Simulation summary

G0W0 with spin-orbit coupling predicts that BaHfSe3 (space group Pnma, orthorhombic) has a calculated band gap E_g of 1.37 eV.

DFT (r2SCAN) predicts that the (-211) face of Sc2Zr2Ta7C9 (space group P-1, triclinic) has a surface energy of 1.98 J m-2.

r2SCAN+U+rVV10 gives TlFeI3 (space group Pnma) a maximum atomic magnetic moment μ_max of 3.62 Bohr magnetons, a μ_0M_s of 0.00 T and an energy by which FM order is favored over the best competing order of -3 meV per magnetic atom.

DFT (r2SCAN) gives HfNbC2 (space group R-3m, rhombohedral) an incompressibility of 280 GPa.

the RPA on two polymorphs predicts that RbPbCl3 (rubidium lead trichloride) (space group Cmcm, orthorhombic) has a random-phase approximation (RPA) correction to the energy with respect to the initial structure of 0.0 meV/atom and an energy with respect to the starting phase in the random-phase approximation of 0.0 meV/atom.

DFT (r2SCAN) predicts that La4CuMn3P3O4Te (space group P4/nmm) has a crystallographic density D_x of 5.90 g/cm3, a formation energy ΔE_cp relative to the most competing phases of 27 meV/atom and a crystal binding energy relative to isolated atoms of 5.51 eV/atom.

DFT (r2SCAN) gives Ta5C3 (space group P2/m, monoclinic) a volume per atom of 13.2 Å^3/atom.

r2SCAN+U predicts that CoBr2 (cobalt bromide) (space group P4_2/nmc, tetragonal) has a net magnetization of 0.00 μ_B/atom.

r2SCAN+rVV10 predicts that Hf(CO3)2 (hafnium carbonate) (space group P2_1/c, monoclinic) has a volume per atom of 12.2 Å^3/atom.

DFT (r2SCAN) gives Sr2YPSe6 (space group I4/mcm, tetragonal) a crystallographic density D_x of 4.55 g/cm3, a formation energy ΔE_cp relative to the most competing phases of 340 meV/atom, a crystal binding energy relative to isolated atoms of 3.89 eV/atom and a DOS at the Fermi level of 0.11 per eV per atom.

r2SCAN+rVV10 predicts that TiIr2O7 (space group P2_1/c, monoclinic) has a maximum atomic magnetic moment μ_max of 0.22 Bohr magnetons, a μ_0M_s of 0.00 T, a modulus of the electron spin polarization P(E_F) of 0.00 % and an energy by which FM order is favored over the best competing order of -12 meV per magnetic atom.

DFT (r2SCAN) gives B3NO6 (space group P1, triclinic) a net magnetization of 0.00 μ_B/atom.

DFT (r2SCAN) gives MgPd6Ga8 (space group R-3, rhombohedral) a net magnetization of 0.00 μ_B/atom.

DFT (r2SCAN) gives Ba2V2Se5 (space group Cmcm, orthorhombic) (remark: the magnetic order is undecided) a maximum atomic magnetic moment μ_max of 1.91 Bohr magnetons, a μ_0M_s of 0.18 T, a modulus of the electron spin polarization P(E_F) of 100 % and an energy by which FM order is favored over the best competing order of 0.0 meV per magnetic atom.

r2SCAN+rVV10 gives MgCoSb2 (space group P-3m1, trigonal) a net magnetization of 0.00 μ_B/atom.

r2SCAN+rVV10 gives BiGa3O6 (space group P2_1/c, monoclinic) a net magnetization of 0.00 μ_B/atom.

DFT (r2SCAN) predicts that VZnC (space group P-1, triclinic) has a net magnetization of 0.00 μ_B/atom.

r2SCAN+rVV10 predicts that PtWSe3 (space group P3, trigonal) has a volume per atom of 21.0 Å^3/atom.

PBEsol+DMFT at 600 K, paramagnetic predicts that LiMg2Ti4VN8 (space group P-4m2, tetragonal) (double counting: following, bands: pbesol, kelvin: 600) has an E_g (DMFT, paramagnetic) of 0.0 eV, a mass renormalisation factor within DMFT of 1.73, a DMFT Sommerfeld coefficient C_el/T per formula unit of 19.9 mJ/(mol K²), a maximum single-axis long-lived local moment of the paramagnetic phase from DMFT of 0.80 Bohr magnetons and a largest instantaneous local magnetic moment along one axis from DMFT of 1.84 Bohr magnetons.

DFT (r2SCAN) predicts that Y2NiRuHg2Zn6 (space group R3m, rhombohedral) has a crystallographic density D_x of 9.42 g/cm3, a crystal binding energy relative to isolated atoms of 2.72 eV/atom and a DOS at the Fermi level of 0.05 per eV per atom.

r2SCAN+rVV10 gives AgSn2Bi3 (space group R-3m) a volume per atom of 32.3 Å^3/atom.

DFT (r2SCAN) predicts that the (10-14) surface of Ta2Mn3Al (space group R-3m) has a surface energy of 2.51 J m-2.

r2SCAN+U predicts that Ca3MgFe4(CO3)10 (space group P1) has a net magnetization of 0.00 μ_B/atom.

r2SCAN+rVV10 predicts that CuHfSnO5 (space group Cmc2_1, orthorhombic) has a volume per atom of 10.9 Å^3/atom.